compound  symmetry  case  theory  cell volume per atom [A^3/atom]
W2O3S3  Cmm2  at 1 GPa  rev-vdW-DF2  21.0
Hf₃O₈Sn  Pmm2, orthorhombic  -  PET-OMAD-S (machine-learned potential)  11.1